DFT results

With DFT (r2SCAN), we obtain for interstitial B in SrPr4Sn15 (P4/mmm) (remark: 4f moments left out) a binding energy E$_{b}$ of one inserted B atom of -1.78 eV, a change in cell volume induced by one extra boron atom of 12.0 Å3 and a change in total magnetic moment of the cell on adding one B atom of 0.00 μB.
With hybrid DFT (HSE06), we obtain for TiTaSbO$_{6}$ (P$\bar{1}$) a V/N of 12.3 A^3/atom.
Calculations on MgCd$_{2}$ZnSe$_{4}$ (I$\bar{4}$) with r²SCAN with spin-orbit coupling yield a r2SCAN overall share of valence-band-edge spins along a single axis of 50 %, a r2SCAN spin splitting at the conduction band minimum of 0.000 meV, a linear-in-k spin-splitting parameter of the conduction band edge from r²SCAN of 0.01 eV Å, a relative weight of the Rashba component in the r2SCAN conduction-band-edge spin texture of 0.00 % and a valley splitting Δ$_{v}$ of the valence band edge at the r²SCAN level of 0.000 meV.
With hybrid DFT (HSE06), we obtain for 6H-perovskite Ba$_{3}$MgSb$_{2}$O$_{9}$ a computed band gap of 4.82 eV.
Calculations on MnFe$_{6}$Co (R$\bar{3}$m) with DFT (r2SCAN) yield a modulus of rigidity (G) of 91 GPa and a modulus of elasticity of 231 GPa.
With hybrid DFT (HSE06), we obtain for SrLa$_{2}$Se$_{4}$ (I$\bar{4}$2d) a magnetization M of 0.00 μB/atom.
With r²SCAN+U, we obtain for Ba$_{3}$FeSbO$_{7}$ (Cmcm) a modulus of rigidity (G) of 59 GPa and a modulus of elasticity of 153 GPa.
Calculations on the (110) surface of BeGeP$_{2}$ (I$\bar{4}$2d) with DFT (r2SCAN) yield a γ$_{surf}$ of 1.12 J/m².
With hybrid DFT (HSE06), we obtain for Ba$_{2}$InGaO$_{5}$ (Imma) a computed minimum direct energy gap of 2.91 eV.
Calculations on MgRh$_{2}$S$_{4}$ (Fd$\bar{3}$m) with DFT (r2SCAN) yield a magnetization M of 0.00 μB/atom.
Calculations on Sc$_{2}$Ni$_{2}$In (P4/mbm) with DFT (r2SCAN) yield a lowest antisite pair formation energy of 1.55 eV.
With DFT (r2SCAN), we obtain for the (10-12) surface of Mg2Cu3Si (P63/mmc) (remark: on (10−12), with the saddle 0.05 eV below the gas) a r2SCAN CO$_{2}$(g) dissociative chemisorption barrier of 0.00 eV.